Formula  Space group  System  Theory  Result  measured
calcium palladium germanide CaPd2Ge2  I4/mmm  -  SevenNet-0 (machine-learned potential)  volume 19 Å³/atom  -
lanthanum titanium oxide La2Ti2O7  Cmc2_1  (010) in-plane biaxial strain of -1%  HSEsol  calculated smallest direct gap 4.482 eV  unstrained La2Ti2O7 (P21): optical gap 4.0 eV
gold bromide AuBr  Fm-3m  -  r2SCAN meta-GGA  density of states within about 0.2 eV of the Fermi level 0.291 states/eV per atom; mean Fermi velocity 4.069 10⁵ m/s  -
ordered Ba0.5Sr0.5Hf0.5Zr0.5O3  F-43m  -  LAK  mean electron effective mass 0.53 m_e  -